Simulation summary

With DFT (r2SCAN), we obtain for Hf3Pt12Au (P4/mmm, #123) a lightness in the CIE L*a*b* color space of 82, an a* value of -1, a CIELAB b* of 2 and a CIELAB chroma C* of 2.

Calculations on Ti3Pd4Sn2 (P-3m1) with DFT (r2SCAN) yield a ρλ along the worst axis of 42.9 ×10⁻¹⁶ Ω m² and a current spin polarization of 41 %.